Simulation summary

Ta2O5 in non-crystalline form, one H2O molecule, lowest-energy interstitial site of one cell, centre 2.45 Å from the nearest pristine host atom, shortest contact with the host H···O 1.88 Å by PBE0-D3(BJ) on r2SCAN+rVV10 geometries (remark: not checked against measurements; a learned potential made the glass; for the intact gas, which may also react with the glass) → solution energy (relative to the free gas, negative if bound) -0.83 eV